Compound, Symmetry, System, Functional, Remark, Result
"amorphous HfO2 with an initial OH coverage of 6.7 nm⁻², after substitution of 5.0 OH/nm² by Cl", -, 1.20 nm² surface cell, r2SCAN+rVV10, "a rebuilt layer, which a real surface needn't reach; from a provisional projection; one patch of a glass that a learned potential made", average Cl–Hf ICOHP of added Cl bonded to 2 Hf -3.29 eV; mean chlorine–hafnium bond order (ICOBI) for added chlorine bound to 2 Hf 0.49
Pd2Al3, P-3m1, off-center C on Pd's site, PBEsol + defect scattering theory, not checked against measurements, orientationally averaged specific residual resistivity (dilute limit) 34.2 μΩ cm per at.%
amorphous-phase SiO2, -, "reaction Si-O + HCl → Si-Cl + H-O of one molecule with one Si-O bond, state: pre-reaction complex, site: one bond selected for low TS energy, length: 1.63 Å, attacked Si neighbours: 4 O, leaving O neighbours: 2 Si, bond angle at leaving O: 122°", r2SCAN+rVV10, a learned potential made the glass, Bader charge on Si at the site of attack 3.25 e; QTAIM charge of the leaving O atom -1.63 e; Bader effective charge of the Cl atom originating from the molecule -0.34 e; transferred-H Bader charge 0.34 e
interstitial H near the interface of Si3N4 on Si(001), -, "1.0 Å into the Si from interface 1, bonded to 1 N at charge +1, bonded to 1 Si at charge -1", DFT-r2SCAN, one site in one model; the same calculation in HSE06 missed its lab check, +1/-1 trap level above the silicon valence band edge 0.51 eV
clean TiN(100) surface, -, "reaction [C6H6N]* + Ru(C6H6)(chd) → [C6H6N]Ru(C6H6)* + chd (Ru(C6H6)(chd) = (benzene)(1,3-cyclohexadiene)ruthenium) at a full inhibitor layer of aniline (bound by aniline → C6H6N* + ½ H2; 4.5 per nm²), less one molecule per cell,, at a gas pressure of 10 Pa, in a 1.78 nm² simulation cell", transition-state theory on optB88-vdW//r2SCAN+rVV10, not checked against measurements; a spectator ligand has slipped on or left its metal; an unconfirmed saddle; its electronic state is in doubt; the separated products may be too high; with estimated vibrations, "log10(r_net / s⁻¹) per site at 150 °C, competing reactions neglected -19.8; log10(r_net / s⁻¹) per site at 250 °C, competing reactions neglected -16.3; log10(r_net / s⁻¹) per site at 350 °C, competing reactions neglected -13.8"
SiO2 on Si3N4 (model 2), -, model's 67 N atoms bonded to three Si in the amorphous Si3N4 in a stack, PBEsol on HSE06 geometries, atoms' shifts narrowly missed their lab check; one small model of the interface, mean initial-state ΔBE(N 1s) relative to the a-Si3N4 interior average 0.03 eV; min. initial-state N 1s CLS (vs. a-Si3N4 interior average) -0.88 eV; maximum initial-state N 1s binding energy minus the corresponding average inside the amorphous Si3N4 0.88 eV
amorphous oxide with a metal composition of In:Ga:Zn = 2:2:1, -, "O atom (bonded to 2 In and 1 Zn at 1.88 to 2.15 Å), quenched structure 7, no defects", HSE06 on r2SCAN geometries, such values missed their lab check; a learned potential made the glass, ¹⁷O quadrupole coupling C_Q (eQV_zz/h) 3.98 MHz
Mo(110) surface with a 1/2 ML (2×1) oxygen overlayer in threefold sites, -, "B atom (in BH2; bonded to 2 H, and to O of the surface) of reacted B2H6 (split into B2H5 (on Mo and O) and H (on Mo)), at a coverage of 0.89/nm²", RPBE ΔSCF on r2SCAN+rVV10 geometries, "its lab check passed, but had no case like this; other products may be lower", B 1s core-level binding energy relative to E_F (calibrated against one experimental peak) 190.08 eV
ZnInGaO4, R3m, "Sn on Ga's site, ordered model, charge +1, no free-carrier scattering, 1e20 defects/cm³, averaged over directions", HSE06 (partly with r2SCAN force constants) + T-matrix and Boltzmann transport, "the same calculation in r2SCAN missed its lab check on dopants that give free carriers; the defect's scattering is probably a little low; the real, disordered material conducts heat much less well", phonon thermal conductivity k_ph at 300 K for a Casimir length of 20 nm 5.53 W m-1 K-1; phonon thermal conductivity k_ph at 300 K for a Casimir length of 100 nm 9.90 W m-1 K-1; phonon thermal conductivity k_ph at 300 K for a Casimir length of 1000 nm 16.9 W m-1 K-1
"amorphous WO3, OH coverage 4.1 nm⁻² (native WOx model)", -, "reaction butanal → C4H7O* + H* (as an enolate), at a gas pressure of 10 Pa, in a 1.46 nm² simulation cell", transition-state theory on ωB97M-V//r2SCAN+rVV10, r2SCAN+rVV10 missed its lab check on sticking probabilities; a lower path may exist; one patch of a glass that a learned potential made; with estimated vibrations, "log10 k_fwd (k_fwd in s⁻¹, adsorbed reactant) at 250 °C -3.7"
amorphous TiO2 with 4.1 OH/nm², -, "tetrakis(dimethylamido)hafnium adsorbed on a full inhibitor layer of trimethoxy(propyl)silane (bound by Si(nPr)(OMe)3 + H* → SiC5H13O2* + CH4O; 2.0 per nm²), less one molecule per cell,, 1.46 nm² supercell", transition-state theory on rev-vdW-DF2//r2SCAN+rVV10, not checked against measurements; one patch of a glass that a learned potential made; with estimated vibrations, Arrhenius activation energy of molecular desorption at 250 °C 0.75 eV; log10 of the rate coefficient for molecular desorption in s⁻¹ at 150 °C 10.1; log10 of the rate coefficient for molecular desorption in s⁻¹ at 250 °C 11.8; log10 of the rate coefficient for molecular desorption in s⁻¹ at 350 °C 13.0
pair of neutral Ar and Y atoms in vacuum, -, "lowest-energy state found, with respect to the isolated atoms", scalar-relativistic r2SCAN, not checked against measurements, interaction energy ΔE_int at 3.25 Å 0.087 eV; interaction energy ΔE_int at 3.5 Å 0.045 eV
single-layer MoS2 nanosheet, -, "one impact of a neutral 25 eV Ar atom, incident along the normal, on a line that passes 1.44 Å from S at the top and 1.89 Å from S at the top, slab at 0 K", r2SCAN molecular dynamics, "not checked against measurements; one trajectory, not a mean", "exit energy of the reflected Ar 7.10 eV; percentage of initial kinetic energy retained by the reflected argon 28.4 %; polar exit angle θ_f of scattered Ar, measured from the normal 23 degrees; θ_scat of reflected Ar (measured from the incident direction) 157 degrees"
a single Ni adatom on Cu(111), -, -, r2SCAN+rVV10, -, "nearest-neighbour distance to Cu at the preferred adsorption site 2.33 angstrom; elevation above the unadsorbed surface's outermost atom at the energetically lowest site 1.80 angstrom; QTAIM (Bader) charge at the minimum-energy site 0.11 e; adatom local spin magnetic moment, magnitude, by Hirshfeld analysis at the energetically most favourable site 1.07 Bohr magnetons; E_hcp − E_fcc 0.013 eV"
"gas-to-solid reaction forming one NbSi2(s) from NbCl5(g) and 13/2 SiH2I2(g), with 5/4 SiCl4(g), 13/4 SiI4(g) and 13/2 H2(g) as by-products", -, -, ωB97M(2) with measured sublimation enthalpies and rev-vdW-DF2's formation energy of the solid, the same calculation in ωB97M-V missed its lab check, enthalpy of reaction at 298 K -3.32 eV
reaction Ti(N(CH3)2)3Cp(g) + 3/2 [AlI3]2(g) + 11/2 H2(g) → Al3Ti(s) + 3 CH3NCH2(g) + 5/2 C2H4(g) + 9 HI(g), -, -, optB88-vdW//rev-vdW-DF2, "this method missed its lab check, putting depositions too far uphill", electronic contribution to the reaction energy 14.69 eV; Gibbs free energy change at 200 °C for gaseous reactants and products each at 1 bar 9.16 eV; Gibbs free energy change at 300 °C for gaseous reactants and products each at 1 bar 8.11 eV; Gibbs free energy change at 400 °C for gaseous reactants and products each at 1 bar 7.08 eV